Relaxed structures from a DFT study of these cases:
- the reaction Cu* + PMe3(g) → Cu(PMe3)* at a top Cu atom (originally bonded to 3 I) on CuI(110)
- the reaction Cu(PMe3)* + I* → Cu vacancy + CuI(PMe3)(g) at a top Cu atom (originally bonded to 3 I) on CuI(110)
- the reaction Cu* + I* → Cu vacancy + CuI(g) at a top Cu atom (originally bonded to 3 I) on CuI(110)
- the reaction Cu* + I* + PMe3(g) → Cu vacancy + CuI(PMe3)(g) at a top Cu atom (originally bonded to 3 I) on CuI(110)
- the vacancy left by removing a top Cu atom (originally bonded to 3 I) and 1 I on CuI(110)
- the etch reaction CuI(s) + PMe3(g) → CuI(PMe3)(g) of bulk CuI (F-43m)
- a top Cu atom (originally bonded to 3 I) carrying 1 PMe3 on CuI(110)

They can include metastable forms and reference structures, such as a clean host or a free molecule. Learned potentials proposed many of the starting structures, and made any amorphous part.

A slab (C3Cu24H9I24P), relaxed in r2SCAN+rVV10 with the first 12 atoms held:
61
Lattice="12.6817 0 0 4.2272 11.9565 0 0 0 27.5" pbc="T T F"
I 4.222 1.536 6
I 8.449 1.537 6.001
I 12.676 1.537 6
I 4.218 7.516 6.001
I 8.446 7.517 6
I 12.673 7.516 6.001
Cu 2.108 2.527 6.968
Cu 6.334 2.529 6.967
Cu 10.562 2.529 6.968
Cu 6.331 8.509 6.967
Cu 10.558 8.508 6.967
Cu 14.785 8.508 6.967
Cu 4.262 0.278 8.238
Cu 8.476 0.273 8.24
Cu 12.699 0.271 8.233
Cu 4.201 6.189 8.192
Cu 8.466 6.205 8.204
Cu 12.67 6.237 8.223
I 2.091 4.63 8.343
I 6.334 4.64 8.338
I 6.36 10.648 8.297
I 10.588 10.633 8.337
I 14.812 10.63 8.345
I 10.574 4.632 8.354
I 8.389 1.692 10.409
I 12.658 1.661 10.423
I 4.236 7.578 10.375
I 8.534 7.639 10.357
I 12.719 7.66 10.392
Cu 6.357 9.092 10.355
I 4.198 1.597 10.476
Cu 2.136 3.208 10.51
Cu 10.51 3.23 10.537
Cu 6.158 3.3 10.546
Cu 14.869 9.224 10.52
Cu 10.648 9.264 10.532
Cu 4.374 5.348 11.615
Cu 8.608 5.543 11.742
Cu 12.752 5.562 11.776
Cu 4.176 11.464 11.764
Cu 12.584 11.533 11.797
I 6.321 10.419 12.555
Cu 4.097 0.253 12.72
I 2.204 4.579 12.696
I 6.493 4.581 12.742
I 14.718 10.537 12.721
I 10.448 10.576 12.713
I 10.674 4.534 12.756
H 1.619 2.127 14.553
P 3.756 1.008 14.749
H 4.298 3.362 14.844
H 1.425 0.428 15.004
C 2.014 1.329 15.183
H 5.688 2.364 15.277
C 4.611 2.479 15.401
H 7.92 10.759 15.737
H 9.517 11.495 15.907
C 8.445 11.687 15.969
H 1.923 1.618 16.233
H 4.379 2.621 16.46
H 3.964 0.046 16.983

A slab (C3Cu24H9I24P), relaxed in r2SCAN+rVV10 with the first 12 atoms held:
61
Lattice="12.6817 0 0 4.2272 11.9565 0 0 0 27.5" pbc="T T F"
I 4.222 1.536 6
I 8.449 1.537 6.001
I 12.676 1.537 6
I 4.218 7.516 6.001
I 8.446 7.517 6
I 12.673 7.516 6.001
Cu 2.108 2.527 6.968
Cu 6.334 2.529 6.967
Cu 10.562 2.529 6.968
Cu 6.331 8.509 6.967
Cu 10.558 8.508 6.967
Cu 14.785 8.508 6.967
Cu 4.234 0.243 8.218
Cu 8.463 0.281 8.248
Cu 4.206 6.207 8.215
Cu 8.48 6.207 8.2
Cu 12.651 6.243 8.226
Cu 12.676 0.302 8.261
I 2.088 4.646 8.317
I 6.337 4.651 8.312
I 6.329 10.647 8.294
I 10.578 10.632 8.338
I 14.802 10.639 8.343
I 10.572 4.628 8.359
Cu 6.33 9.055 10.324
I 8.39 1.725 10.401
I 12.72 1.724 10.428
I 4.208 7.552 10.411
I 8.509 7.625 10.359
I 12.685 7.65 10.398
I 4.205 1.57 10.46
Cu 2.309 3.337 10.527
Cu 6.126 3.315 10.515
Cu 10.608 9.246 10.527
Cu 14.838 9.185 10.489
Cu 10.55 3.229 10.551
Cu 4.255 5.096 11.338
Cu 8.509 5.556 11.786
Cu 12.662 5.571 11.813
Cu 4.196 11.537 11.77
Cu 12.581 11.574 11.794
I 6.313 10.41 12.52
Cu 4.085 0.236 12.71
I 2.135 4.627 12.733
I 6.372 4.596 12.718
I 10.453 10.589 12.699
I 14.729 10.564 12.666
I 10.586 4.536 12.778
H 1.555 2.075 14.468
P 3.706 0.99 14.73
H 4.239 3.346 14.851
H 1.38 0.389 14.962
C 1.953 1.302 15.126
H 5.62 2.348 15.308
C 4.541 2.461 15.41
H 7.851 10.738 15.704
H 9.447 11.467 15.902
C 8.375 11.662 15.95
H 1.841 1.619 16.165
H 4.285 2.596 16.464
H 3.879 0.017 16.961

A slab (C3Cu24H9I24P), relaxed in r2SCAN+rVV10 with the first 12 atoms held:
61
Lattice="12.6817 0 0 4.2272 11.9565 0 0 0 27.5" pbc="T T F"
I 4.222 1.536 6
I 8.449 1.537 6.001
I 12.676 1.537 6
I 4.218 7.516 6.001
I 8.446 7.517 6
I 12.673 7.516 6.001
Cu 2.108 2.527 6.968
Cu 6.334 2.529 6.967
Cu 10.562 2.529 6.968
Cu 6.331 8.509 6.967
Cu 10.558 8.508 6.967
Cu 14.785 8.508 6.967
Cu 4.231 0.246 8.22
Cu 8.461 0.281 8.248
Cu 4.198 6.206 8.212
Cu 8.471 6.209 8.204
Cu 12.648 6.242 8.227
Cu 12.676 0.299 8.259
I 2.084 4.642 8.323
I 6.331 4.651 8.313
I 6.328 10.645 8.298
I 10.576 10.634 8.334
I 14.8 10.639 8.342
I 10.567 4.63 8.356
Cu 6.32 9.071 10.342
I 8.382 1.723 10.401
I 12.72 1.719 10.425
I 4.207 7.55 10.411
I 8.507 7.639 10.355
I 12.689 7.657 10.395
I 4.206 1.565 10.468
Cu 10.549 3.214 10.539
Cu 2.317 3.335 10.536
Cu 6.113 3.322 10.518
Cu 14.85 9.197 10.495
Cu 10.616 9.257 10.526
Cu 4.252 5.099 11.357
Cu 4.183 11.516 11.743
Cu 8.512 5.569 11.775
Cu 12.66 5.58 11.811
Cu 12.572 11.567 11.788
I 6.302 10.413 12.539
Cu 4.077 0.234 12.724
I 2.126 4.628 12.738
I 6.38 4.607 12.716
I 10.447 10.584 12.704
I 14.721 10.565 12.673
I 10.583 4.536 12.761
H 1.588 2.115 14.531
P 3.725 1 14.747
H 4.253 3.357 14.838
H 1.394 0.418 14.983
C 1.979 1.32 15.166
H 5.647 2.367 15.274
C 4.57 2.477 15.398
H 7.886 10.756 15.742
H 9.484 11.49 15.912
C 8.412 11.684 15.972
H 1.878 1.61 16.215
H 4.337 2.62 16.455
H 3.931 0.047 16.985
